Simulation summary

N-on-O substitutional defect near the amorphous Al2O3/amorphous In3GaZn2O8 heterointerface (interface 1, depth 0.2 Å into a-Al2O3, 3 aluminum neighbors) was studied in r²SCAN (remark: one site in one model; a metastable level in HSE06; the same calculation in HSE06 missed its lab check), where its transition level above valence band of amorphous In3GaZn2O8 (+1/0) equals 0.66 eV and its transition level above valence band of amorphous In3GaZn2O8 (0/-1) equals 0.63 eV.